compound  system  functional  remark  result
single-layer SnS with the SnS structure  relaxed from a polar start  HSE06 on r2SCAN+rVV10 geometries  not checked against measurements  zone-center VBM energy with the top-side vacuum level set to zero -5.109 eV; CB edge position (0.80 of the way from the zone centre to Y) vs. top vacuum level -2.903 eV
bilayer ZrSe2 (antiparallel, AbC AcB stacking)  at +2% biaxial strain, sites lettered from the bottom, anions in capitals  rev-vdW-DF2 with spin-orbit coupling  not checked against measurements  zone-center VBM energy with the top-side vacuum level set to zero -5.684 eV; layer 1 character of the valence-band maximum (bottom layer = 1) 75 %; layer 2 character of the valence-band maximum (bottom layer = 1) 25 %; vacuum-aligned CBM at M (top-side vacuum reference) -5.278 eV; CBM weight on layer 1 from the bottom 4 %; CBM weight on layer 2 from the bottom 96 %
an antiparallel bilayer of SnS2 in AbC AcB stacking  under a vertical pressure of 8 GPa, sites lettered from the bottom, anions in capitals  rev-vdW-DF2 with spin-orbit coupling  not checked against measurements  valence band edge Ev relative to the upper vacuum level (at fractional position 0.38 along the line from Γ to K) -6.469 eV; layer 1 character of the valence-band maximum (bottom layer = 1) 52 %; layer 2 character of the valence-band maximum (bottom layer = 1) 48 %; vacuum-aligned CBM at M (top-side vacuum reference) -5.447 eV; CBM weight on layer 1 from the bottom 24 %; CBM weight on layer 2 from the bottom 76 %
a 3-layer stack of α-In2Se3 (fourfold side down) in AbBcA BaAcB AbBcA stacking  sites lettered from the bottom, anions in capitals  LDA  not checked against measurements; rough, as the gap is nearly or fully closed  E_VBM − E_vac (top side) -6.487 eV; CBM vs. vacuum (top surface) -6.566 eV
4-layer WS2 nanosheet with AbA–BcB–CbC–AcA interlayer registry  sites lettered from the bottom, anions in capitals  rev-vdW-DF2  not checked against measurements  E_VBM − E_vac (top side) -5.337 eV; CBM vs. vacuum (top surface) -4.218 eV
a parallel bilayer of MoS2 in AbA BcB stacking  at -1% biaxial strain, sites lettered from the bottom, anions in capitals  HSE06 on r2SCAN+rVV10 geometries  not checked against measurements  zone-center VBM energy with the top-side vacuum level set to zero -6.057 eV; layer 1 character of the valence-band maximum (bottom layer = 1) 47 %; layer 2 character of the valence-band maximum (bottom layer = 1) 53 %; CBM at K vs. vacuum (top surface) -4.072 eV; CBM weight on layer 1 from the bottom 100 %; CBM weight on layer 2 from the bottom 0.00 %
5-layer stack of BN in Ab Bc Ca Bc Cb stacking  sites lettered from the bottom, anions in capitals  HSE06 on r2SCAN+rVV10 geometries  not checked against measurements  valence band maximum at the K point with respect to the top-surface vacuum level -6.511 eV; layer 1 character of the valence-band maximum (bottom layer = 1) 100 %; layer 2 character of the valence-band maximum (bottom layer = 1) 0.00 %; layer 3 character of the valence-band maximum (bottom layer = 1) 0.00 %; layer 4 character of the valence-band maximum (bottom layer = 1) 0.00 %; layer 5 character of the valence-band maximum (bottom layer = 1) 0.00 %
antiparallel bilayer of H-MoTe2 in AbA BaB stacking  sites lettered from the bottom, anions in capitals  r2SCAN+rVV10  not checked against measurements  valence band maximum at the K point with respect to the top-surface vacuum level -5.038 eV; layer 1 character of the valence-band maximum (bottom layer = 1) 50 %; layer 2 character of the valence-band maximum (bottom layer = 1) 50 %; CB edge position (0.60 of the way from the zone centre to K) vs. top vacuum level -3.897 eV; CBM weight on layer 1 from the bottom 50 %; CBM weight on layer 2 from the bottom 50 %
monolayer of SnSe isostructural with SnS  at +4% biaxial strain, relaxed from a polar start  PBEsol  not checked against measurements  E_VBM − E_vac (top side) -4.722 eV; CBM vs. vacuum (top surface) -3.705 eV
multilayer WSe2 (N = 5) with layer sequence AbA BcB AbA BaB AcA  sites lettered from the bottom, anions in capitals  rev-vdW-DF2 with spin-orbit coupling  not checked against measurements  zone-center VBM energy with the top-side vacuum level set to zero -5.068 eV; layer 1 character of the valence-band maximum (bottom layer = 1) 8 %; layer 2 character of the valence-band maximum (bottom layer = 1) 36 %; layer 3 character of the valence-band maximum (bottom layer = 1) 34 %; layer 4 character of the valence-band maximum (bottom layer = 1) 18 %; layer 5 character of the valence-band maximum (bottom layer = 1) 4 %
monolayer of SnTe isostructural with SnS  at -1% biaxial strain, relaxed from a polar start  PBEsol  not checked against measurements; it has no polar well  E_VBM − E_vac (top side) -3.853 eV; CBM vs. vacuum (top surface) -3.373 eV
monolayer GaS supported by a polar CuInP2S6 monolayer  √3×√3 on 1×1 cells, rotated by 30°, the polar layer strained to fit, the polar layer's dipole away from GaS, which lies on its side without the Cu  optB86b-vdW  not checked against measurements  E_VBM − E_vac (top side) -6.328 eV; CBM vs. vacuum (top surface) -5.023 eV
parallel bilayer of boron phosphide on MoS2 in AbA Bc stacking  sites lettered from the bottom, anions in capitals, strained to a common lattice  LDA  not checked against measurements  E_VBM − E_vac (top side) -5.303 eV; CBM vs. vacuum (top surface) -4.611 eV
bilayer of WSSe (Se-W-S from the bottom) on MoSSe (Se-Mo-S from the bottom) in AbA CaC stacking  sites lettered from the bottom, anions in capitals, strained to a common lattice  rev-vdW-DF2 with spin-orbit coupling  not checked against measurements  valence band maximum at the K point with respect to the top-surface vacuum level -5.797 eV; layer 1 character of the valence-band maximum (bottom layer = 1) 0.00 %; layer 2 character of the valence-band maximum (bottom layer = 1) 100 %; CBM at K vs. vacuum (top surface) -5.142 eV; CBM weight on layer 1 from the bottom 100 %; CBM weight on layer 2 from the bottom 0.00 %
PtSe2 on SnS2 (antiparallel heterobilayer, AbC AcB stacking)  sites lettered from the bottom, anions in capitals, strained to a common lattice  rev-vdW-DF2 with spin-orbit coupling  not checked against measurements  zone-center VBM energy with the top-side vacuum level set to zero -5.638 eV; layer 1 character of the valence-band maximum (bottom layer = 1) 0.00 %; layer 2 character of the valence-band maximum (bottom layer = 1) 100 %; vacuum-aligned CBM at M (top-side vacuum reference) -5.335 eV; CBM weight on layer 1 from the bottom 93 %; CBM weight on layer 2 from the bottom 7 %
1L-InSe on polar 1L-Ga2Te3 (α-In2Se3 type)  1×1 on 1×1 cells, the polar layer strained to fit, the polar layer's dipole away from InSe, which lies on its sixfold side  optB86b-vdW  not checked against measurements; rough, as the gap is nearly or fully closed  E_VBM − E_vac (top side) -5.059 eV; CBM vs. vacuum (top surface) -5.048 eV
1L-HfS2 on polar 1L-Ga2S3 (α-In2Se3 type)  1×1 on 1×1 cells, the polar layer strained to fit, the polar layer's dipole away from HfS2, which lies on its sixfold side  rev-vdW-DF2  not checked against measurements  E_VBM − E_vac (top side) -6.527 eV; CBM vs. vacuum (top surface) -5.400 eV
monolayer H-MoTe2 on a polar monolayer of CuInP2S6  √3×√3 on 1×1 cells, rotated by 30°, the polar layer strained to fit, the polar layer's dipole away from H-MoTe2, which lies on its side without the Cu  rev-vdW-DF2  not checked against measurements  E_VBM − E_vac (top side) -5.097 eV; CBM vs. vacuum (top surface) -4.691 eV
antiparallel ZrSe2/GaSe heterobilayer with AbbA BaC stacking (ZrSe2 on top)  sites lettered from the bottom, anions in capitals, strained to a common lattice  r2SCAN+rVV10  not checked against measurements  valence band edge Ev relative to the upper vacuum level (at fractional position 0.18 along the line from Γ to K) -5.939 eV; layer 1 character of the valence-band maximum (bottom layer = 1) 84 %; layer 2 character of the valence-band maximum (bottom layer = 1) 16 %; vacuum-aligned CBM at M (top-side vacuum reference) -5.191 eV; CBM weight on layer 1 from the bottom 1 %; CBM weight on layer 2 from the bottom 99 %
1L-PtSe2 on polar 1L-Ga2Se3 (α-In2Se3 type)  1×1 on 1×1 cells, the polar layer strained to fit, the polar layer's dipole away from PtSe2, which lies on its sixfold side  rev-vdW-DF2  not checked against measurements  E_VBM − E_vac (top side) -5.716 eV; CBM vs. vacuum (top surface) -5.122 eV
an antiparallel bilayer of SnSe2 in AbC AcB stacking  sites lettered from the bottom, anions in capitals  rev-vdW-DF2 with spin-orbit coupling  not checked against measurements  zone-center VBM energy with the top-side vacuum level set to zero -6.019 eV; layer 1 character of the valence-band maximum (bottom layer = 1) 66 %; layer 2 character of the valence-band maximum (bottom layer = 1) 34 %; vacuum-aligned CBM at M (top-side vacuum reference) -5.520 eV; CBM weight on layer 1 from the bottom 33 %; CBM weight on layer 2 from the bottom 67 %
parallel heterobilayer of HfSe2 on ZrSe2 with AbC BcA stacking  sites lettered from the bottom, anions in capitals, strained to a common lattice  optB86b-vdW  not checked against measurements  E_VBM − E_vac (top side) -5.608 eV; CBM vs. vacuum (top surface) -5.334 eV
a CuInP2S6-type monolayer of CuInP2S6  at +2% biaxial strain, relaxed from a polar start, dipole pointing up  PBEsol  not checked against measurements  E_VBM − E_vac (top side) -5.908 eV; CBM vs. vacuum (top surface) -4.367 eV
a parallel bilayer of PtSe2 on HfSe2 in AbC BcA stacking  sites lettered from the bottom, anions in capitals, strained to a common lattice  LDA  not checked against measurements  E_VBM − E_vac (top side) -5.594 eV; CBM vs. vacuum (top surface) -5.292 eV